DFT results

DFT (PBEsol) run on Sc₃Zn₉Al₂ [C2/m, no. 12], neutral vacancy on the zinc sublattice (V_Zn) (5-fold site), supercell size: 28 atoms finished: density of states within about 0.4 eV of the Fermi energy = 0.527 states/eV per atom
DFT (PBEsol) run on ZrWN [P4/nmm, no. 129], neutral vacancy on the zirconium sublattice (V_Zr), supercell size: 24 atoms finished: density of states within about 0.4 eV of the Fermi energy = 0.790 states/eV per atom
N12 run on Pd₈In₂Bi [P4/mmm, no. 123], neutral vacancy on the indium sublattice (V_In), supercell size: 33 atoms finished: density of states within about 0.4 eV of the Fermi energy = 0.654 states/eV per atom
DFT (PBEsol) run on Ti₄N [Cmmm, no. 65] finished: density of states within about 0.4 eV of the Fermi energy = 0.901 states/eV per atom
r2SCAN+SOC run on MoWRu₅Cu [Amm2, no. 38] finished: density of states within about 0.4 eV of the Fermi energy = 0.743 states/eV per atom
GAM run on La₂Pd₄Al₃Si [P-4m2, no. 115], neutral vacancy on the palladium sublattice (V_Pd) (site 1 of 3), supercell size: 30 atoms finished: density of states within about 0.4 eV of the Fermi energy = 0.670 states/eV per atom
WC run on ordered Ta₀.₇₅Nb₀.₂₅W [I4mm, no. 107] finished: density of states within about 0.4 eV of the Fermi energy = 0.701 states/eV per atom
DFT (PBEsol) run on LaMo₂Si₂C [P4/mmm, no. 123], germanium replacing silicon (Ge_Si), 1 out of 8 finished: density of states within about 0.4 eV of the Fermi energy = 0.513 states/eV per atom
BEEF-vdW run on BaLa8Ir4 [P-1], neutral N interstitial, 26-atom cell finished: density of states within about 0.4 eV of the Fermi energy = 0.838 states/eV per atom
DFT (r2SCAN) run on Ti₃Ta₂NbRu₆ [P-3m1, no. 164], zirconium replacing tantalum (Zr_Ta), 1 out of 8 finished: density of states within about 0.4 eV of the Fermi energy = 0.945 states/eV per atom
DFT (PBEsol) run on ZrCu₂Zn [Fm-3m, no. 225], neutral vacancy on the copper sublattice (V_Cu), supercell size: 32 atoms finished: density of states within about 0.4 eV of the Fermi energy = 0.437 states/eV per atom
DFT (r2SCAN) run on B2 AgCd, lithium replacing silver (Li_Ag), 6.25% Li-doped finished: density of states within about 0.4 eV of the Fermi energy = 0.250 states/eV per atom